At the r²SCAN level, ZnSi8S (R3m) shows a heat of formation of -0.13 eV atom⁻¹. According to r2SCAN+rVV10, Cs2ZnSnTe4 (I-42m) has a κL along a at 300 K (BTE, r2SCAN) of 0.79 W m-1 K-1, a b-axis κl at T = 300 K obtained by solving the BTE with the r²SCAN functional of 0.79 W m-1 K-1, a r2SCAN BTE lattice thermal conductivity along c at 300 K of 1.92 W m-1 K-1, a MFP below which phonons contribute 50% of κ_lat at 300 K (r²SCAN, BTE) of 12.5 nm, a κL (avg., isotopically pure, 300 K, r2SCAN-BTE) of 1.18 W m-1 K-1 and a four-phonon scattering rate of heat-carrying phonons normalized to their total rate at 300 K (Boltzmann equation, r2SCAN functional) of 10.4 %. According to r²SCAN, Mo1 N1 Ti2 Zr3 (Fd3̄m) (remark: the magnetic order is undecided) has a largest atomic magnetic moment of 0.14 Bohr magnetons, a magnetisation μ0M of 0.05 T, a spin polarization ratio at the Fermi energy (absolute value) of 29 % and a ferromagnetic stabilization energy relative to the lowest competing magnetic order of 3 meV per magnetic atom. According to r²SCAN, Li3Mn5Ni5Ge5 (I-4m2) has a heat of formation of -0.32 eV atom⁻¹. According to r2SCAN+rVV10, CsCuTeS3 (P213) has an average volume per atom of 31.7 Å^3/atom. At the r²SCAN level, B2 Co3 Ni1 (Pma2) shows a magnetic moment per atom of 0.00 Bohr magnetons per atom. At the r2SCAN+DMFT at 600 K with a fixed double counting level, B4 Fe1 Y1 (Pbam) (double counting: fixed, bands: r2scan, kelvin: 600, wavelength: 5000) shows a paramagnetic gap from the DMFT optics calculation of 0.0 eV, a R(5000 nm) from DMFT of 82 %, a DMFT absorption coefficient at 5000 nm of 22.9 per μm, a conductivity spectral weight from 0 to 0.5 eV in DMFT, normalised to its band-theory value of 96 %, a DMFT solar absorptance of a flat surface of 53 % and a visible light transmittance of a 10 nm metal film (DMFT) of 31 %. According to r2SCAN+rVV10, Cu4MoO5 (I-4) has a compression modulus of 41 GPa. According to r2SCAN+rVV10, from the optical spectrum, Ba3 La1 N8 Ti2 Zr2 (Cm) has a Drude plasma frequency of 2.35 eV. At the PBEsol, with HSE06's band energies level, r-BN (R3m) (carriers: holes) (remark: not converged) shows a hole mobility along the highest-mobility axis (full matrix elements) of 210 cm2/V·s, a μh ⊥ c (tetragonal, trigonal or hexagonal) of 210 cm2/V·s, a weighted hole mobility μ(m*_DOS/me)^(3/2) of 2200 cm2/V·s and a hole momentum relaxation time of 74 fs. According to r²SCAN, Co2 Mn1 Ta1 (Fm3̄m) has a compression modulus of 204 GPa. At the r²SCAN level, C2 Mo1 Ti2 (C2/m) shows an average volume per atom of 11.8 Å^3/atom. At the HSE level, S2 Te7 (C2) shows a computed smallest valence-to-conduction band separation at the same k-point of 1.10 eV. According to r2SCAN+rVV10, Ga3 Hf1 N5 Zn1 (R3m) (temperature: 300) has a r2SCAN BTE lattice thermal conductivity along c at 300 K of 11.33 W m-1 K-1. At the r2SCAN+rVV10 level, ordered Mg₀.₅Cd₀.₅P₄ (C222₁) shows an average volume per atom of 19.9 Å^3/atom. At the r²SCAN level, an In6 Mg5(120) slab (C2/m) shows a surface formation energy of 0.51 J m-2.